{"compound": "C15 TiCr2", "system": "Ca_Ti, 1/8 substitution", "method": "GGA-PBEsol", "substitution energy E_sub [eV]": 3.9}
{"compound": "sodium hexafluorozirconate (Na2ZrF6)", "space_group": "P-31m", "system": "Na_i (q = 0), 27-atom cell, μi = μi(pure element)", "method": "LDA", "remark": "doubtful: it includes the strain energy of another functional's geometry", "E_f [eV]": 0.7}
{"compound": "AgCuIn4", "space_group": "Cccm", "system": "V_In (q = 0) (site 1 of 2), 36-atom cell, μi = μi(pure element)", "method": "HSE", "remark": "doubtful: it includes the strain energy of another functional's geometry", "E_f [eV]": 0.7}
{"compound": "SnGeSeTe", "space_group": "R3m", "system": "(010) surface plane, 4.2 Å thick film", "method": "HSE", "remark": "doubtful: it includes the strain energy of another functional's geometry", "surface energy γ [J m⁻²]": 0.1}